Simulation summary

## β-Ga2O3 (C2/m), In on Ga's site next to a vacancy of O, charge +1, spin 1/2, on the Ga site with 4 O at a mean 1.84 Å and the O site with 3 Ga at a mean 1.91 Å, about Cs symmetry, nucleus: In with 3 O at 2.05 to 2.07 Å, part of the defect and with the most spin
DD-PBE0 on HSE06 geometries results
remark: this charge is never the stable one
indium-115 quadrupole coupling constant eQV_zz/h: 86.7 MHz
spin density integrated over the atom's Voronoi cell: 0.441 electrons

## bixbyite indium sesquioxide, hafnium-zinc pair (Hf_In–Zn_In), charge +1, spin 1/2, on the In site with 6 O at a mean 2.19 Å and the In site with 6 O at a mean 2.19 Å, about C1 symmetry, nucleus: In with 6 O at 2.16 to 2.24 Å, 2.24 Å from the atom with the most spin
HSE06 results
remark: a lower, rearranged state exists
indium-115 quadrupole coupling constant eQV_zz/h: 156 MHz
electric field gradient asymmetry parameter: 0.30
spin density integrated over the atom's Voronoi cell: -0.004 electrons
s-projected spin magnetization within the atom's PAW sphere: -0.003 electrons
p-orbital spin population in the atom's PAW sphere: -0.004 electrons

## monoclinic IGZO (P2/m), osmium incorporated on the gallium sublattice, Ga and Zn ordered in rows, charge 0, spin 3/2, about Cs symmetry, nucleus: In with 6 O at 2.14 to 2.24 Å, 3.63 Å from the atom with the most spin, mean of 2 alike
r2SCAN on HSE06 geometries results
indium-115 quadrupole coupling constant eQV_zz/h: 159 MHz
spin density integrated over the atom's Voronoi cell: 0.003 electrons

## rutile stannic oxide (P42/mnm), indium-indium pair (In_Sn–In_Sn), charge 0, spin 1, about Cs symmetry, nucleus: In with 6 O at 2.07 to 2.30 Å, part of the defect, 2.25 Å from the atom with the most spin
PBEsol on HSE06 geometries results
remark: not a gapped ground state in this method
indium-115 quadrupole coupling constant eQV_zz/h: 177 MHz
spin density integrated over the atom's Voronoi cell: -0.008 electrons

## cubic diamond (carbon), substitutional indium dopant, charge 0, spin 1/2, about C3v symmetry, nucleus: In with 12 C at 1.89 to 2.61 Å, part of the defect, 1.95 Å from the atom with the most spin
r2SCAN on HSE06 geometries results
indium-115 quadrupole coupling constant eQV_zz/h: 754 MHz
spin density integrated over the atom's Voronoi cell: 0.070 electrons

## wurtzite GaN (P63mc), In on Ga's site next to a vacancy of Ga, charge -2, spin 1/2, about Cs symmetry, nucleus: In with 4 N at 2.07 to 2.17 Å, part of the defect, 2.07 Å from the atom with the most spin
r2SCAN on HSE06 geometries results
indium-115 quadrupole coupling constant eQV_zz/h: 199 MHz
spin density integrated over the atom's Voronoi cell: -0.005 electrons

## monoclinic hafnium dioxide, indium-yttrium pair (In_Hf–Y_Hf), charge -1, spin 1/2, about C1 symmetry, nucleus: In with 7 O at 2.08 to 2.50 Å, part of the defect, 2.5 Å from the atom with the most spin
r2SCAN on HSE06 geometries results
remark: this charge is never the stable one
indium-115 quadrupole coupling constant eQV_zz/h: 147 MHz
spin density integrated over the atom's Voronoi cell: -0.002 electrons